{"formula": "Au3NbSeTe3", "sg": "R3m, No. 160", "xc": "DFT-PBEsol", "lowest zone-centre optic mode frequency (negative when imaginary) [cm^-1]": 36.89}
{"formula": "ordered HgS0.8Se0.2", "sg": "R3m, No. 160", "xc": "DFT-r2SCAN", "lowest zone-centre optic mode frequency (negative when imaginary) [cm^-1]": 16.14}
{"formula": "ordered Na0.5Li0.5S", "sg": "P-6m2, No. 187", "xc": "DFT-PBEsol", "formation energy [eV atom⁻¹]": -0.81}
{"formula": "In2PdPtTi2Zn2", "sg": "P-4m2, No. 115", "xc": "DFT-HSE06", "remark": "without LO-TO splitting", "highest-frequency Γ mode without LO–TO splitting [cm^-1]": 242}
{"formula": "FrI2K", "sg": "R-3m, No. 166", "case": "-1.5% biaxial strain in the (0001) plane", "xc": "DFT-r2SCAN", "lattice strain Δd/d0 of the (0001) planes [%]": 1.690}
{"formula": "F2NiO2Sr2", "sg": "I4/mmm, No. 139", "xc": "DFT-HSE06", "remark": "doubtful", "computed bandgap energy [eV]": 1.81}
{"formula": "CHfNV", "sg": "P-6m2, No. 187", "xc": "DFT-r2SCAN", "V/N [Å^3/atom]": 10.3}
{"formula": "ordered Zn0.5Hg0.5Te", "sg": "Pmn2_1, No. 31", "case": "at 1 GPa", "xc": "DFT-HSE06", "V/N [Å^3/atom]": 31.3}